First-principles data

At the HSE06 hybrid DFT level, PtGeIrAsS<sub>2</sub> (Pc, monoclinic) (carriers: electrons) shows a HSE06 electron effective mass along the lightest direction of 0.35 mₑ, a largest principal electron effective mass (HSE06) of 0.84 mₑ, an assured electron density-of-states effective mass (HSE06) of 0.80 mₑ, an electron complexity factor (HSE06) of 2.1, an assured electron complexity factor (HSE06) of 2.1 and a minimum vertical separation between the two lowest conduction bands near the CBM (HSE06) of 0.06 eV.
At the r2SCAN+rVV10 level, In<sub>4</sub>As<sub>3</sub>P (Pmm2, orthorhombic) (remark: without LO-TO splitting) shows an ω<sub>max</sub>(Γ) of 312 cm-1.
According to a learned potential, harmonic, on a structure that the potential relaxed and DFT didn't, Ag (Pmna) has a lowest zone-center optical phonon frequency (MLIP, imaginary shown as negative) of -4 cm-1, a highest Γ-point phonon frequency without LO-TO splitting (machine-learning potential) of 190 cm-1, a lowest phonon frequency at cell-doubling wavevectors from a machine-learning potential (negative if imaginary) of 3 cm-1 and a MLIP maximum phonon frequency of 197 cm-1.
At the a learned potential, harmonic, on a structure that the potential relaxed and DFT didn't level, NbNOF<sub>6</sub> (P1, triclinic) shows a lowest zone-center optical phonon frequency (MLIP, imaginary shown as negative) of 66 cm-1, a highest Γ-point phonon frequency without LO-TO splitting (machine-learning potential) of 2412 cm-1, a lowest phonon frequency at cell-doubling wavevectors from a machine-learning potential (negative if imaginary) of -28 cm-1, an imaginary soft-mode frequency from an ML potential (most negative value, 0 if none) of -28 cm-1 and a MLIP maximum phonon frequency of 2414 cm-1.
At the HSE06, with a core hole level, Hf<sub>6</sub>Al<sub>6</sub>Ga<sub>6</sub>ScLa<sub>6</sub>Ca<sub>6</sub>SbO<sub>48</sub> (R-3, rhombohedral) (element: O) shows a maximum O 1s XPS binding-energy difference ΔBE between sites (HSE06) of 0.44 eV.
According to DFT (PBEsol), Cd<sub>4</sub>NaO<sub>4</sub>(001) (I4/m, tetragonal) has a surface energy per unit area of 0.42 J/m2.
According to Boltzmann equation in r2SCAN+rVV10, SnAl2GaKP4 (R3m) has a Wigner coherence term as a fraction of the total lattice thermal conductivity at 300 K (r2SCAN, Boltzmann transport) of 0.73 %, a lattice thermal conductivity anisotropy κ<sub>max</sub>/κ<sub>min</sub> at 300 K (dispersion-corrected r2SCAN) of 6.3, a lattice thermal conductivity along the least conductive direction at 300 K (dispersion-corrected r2SCAN) of 2.18 W m⁻¹ K⁻¹, a mean fractional phonon linewidth ⟨Γ/ω⟩ at T = 300 K from vdW-corrected r²SCAN of 0.6 % and an average κ<sub>L</sub> at 300 K (BTE, r2SCAN) of 9.89 W m⁻¹ K⁻¹.
According to r2SCAN+rVV10, PbBa<sub>2</sub>TlO<sub>6</sub> (C2/m, monoclinic) has an enthalpy of formation of -1.77 eV per atom.
At the r2SCAN meta-GGA level, SnZnO<sub>2</sub> (Pca2<sub>1</sub>, orthorhombic) shows a theoretical E<sub>P</sub> at the smallest direct gap of 2.71 eV.
At the r2SCAN meta-GGA level, Pd<sub>2</sub>NiCu<sub>3</sub>O<sub>6</sub> (Pmna, orthorhombic) shows a magnetic moment per atom of 0.00 Bohr magnetons per atom.
At the r2SCAN meta-GGA level, Re<sub>6</sub>Cu<sub>3</sub>NaTe<sub>3</sub>S<sub>8</sub> (R-3c, rhombohedral) shows a V/N of 23.6 Å³/atom.
At the Boltzmann equation in PET-MAD, on a structure that the potential relaxed and DFT didn't level, Sn<sub>2</sub>ZrO<sub>6</sub> (P4<sub>2</sub>/mnm, tetragonal) (temperature: 300) shows a MLIP-BTE ⟨κ<sub>lat</sub>⟩ at 300 K of 25.76 W m⁻¹ K⁻¹, a lattice contribution to the thermal conductivity at 300 K, maximum over all directions (Boltzmann transport, machine-learnt potential) of 28.14 W m⁻¹ K⁻¹, a phonon thermal conductivity κ<sub>ph</sub> in the direction where it is lowest, from the Boltzmann equation with an ML potential at 300 K of 24.57 W m⁻¹ K⁻¹, an anisotropy factor κ<sub>lat</sub>(max)/κ<sub>lat</sub>(min) at T = 300 K from the BTE with MLIP force constants of 1.15, a direction-averaged LTC in the isotopically pure limit at 300 K (MLP-based phonon BTE) of 26.70 W m⁻¹ K⁻¹ and an average phonon broadening relative to mode frequency at 300 K from the BTE with a machine-learning force field of 1.10 %.
At the r2SCAN+U level, LiPtCrO4 (P4122) shows a bulk elastic modulus of 128 GPa.
At the HSE06 hybrid DFT level, LiScC<sub>2</sub>N<sub>4</sub> (C2/m, monoclinic) shows an enthalpy of formation of -0.75 eV per atom.
At the r2SCAN+U level, Ti<sub>3</sub>FeCu<sub>3</sub>TbO<sub>12</sub> (R-3, rhombohedral) shows a mass density of 6.05 g/cm^3 and a signed distance to the hull of all other phases (positive above) of 14 meV/atom.
At the r2SCAN+U level, Fe2GeO5 (Imm2) shows a mass density of 4.95 g/cm^3 and a signed distance to the hull of all other phases (positive above) of 41 meV/atom.
At the r2SCAN+rVV10 level, Sb<sub>5</sub>Te<sub>4</sub> (P-3m1, trigonal) shows a mass density of 6.54 g/cm^3, a signed distance to the hull of all other phases (positive above) of 57 meV/atom, an atomization energy per atom of 2.68 eV per atom and an electronic density of states at the Fermi level N(E<sub>F</sub>) of 0.47 per eV per atom.
According to r2SCAN+rVV10, NiNbSrLi<sub>2</sub>Na<sub>3</sub>As<sub>4</sub> (Pm, monoclinic) has a magnetic moment per atom of 0.00 Bohr magnetons per atom.
At the r2SCAN meta-GGA level, GaZnAgS<sub>3</sub> (Cm, monoclinic) shows a mass density of 4.50 g/cm^3, a signed distance to the hull of all other phases (positive above) of 22 meV/atom and an atomization energy per atom of 3.40 eV per atom.
According to r2SCAN meta-GGA, NaCaI3 (Fddd) has a V/N of 39.8 Å³/atom.
According to r2SCAN meta-GGA, CdCrTe2 (I-42d) has a mass density of 5.32 g/cm^3, a signed distance to the hull of all other phases (positive above) of 136 meV/atom, an atomization energy per atom of 2.62 eV per atom and an electronic density of states at the Fermi level N(E<sub>F</sub>) of 0.41 per eV per atom.
At the r2SCAN+rVV10 level, Mg<sub>3</sub>H<sub>4</sub>O (P3m1, trigonal) shows a mass density of 1.83 g/cm^3, a signed distance to the hull of all other phases (positive above) of 66 meV/atom and an atomization energy per atom of 3.10 eV per atom.
At the r2SCAN meta-GGA level, HgSrBaGe (Imma, orthorhombic) shows a thermal-conductivity-weighted median phonon mean free path at 300 K from r2SCAN BTE calculations of 7.2 nm and a proportion of heat-carrying phonon scattering due to four-phonon interactions in an r2SCAN BTE calculation at 300 K of 14.5 %.
According to r2SCAN meta-GGA, NbGe2 (Pnma) has a V/N of 17.0 Å³/atom.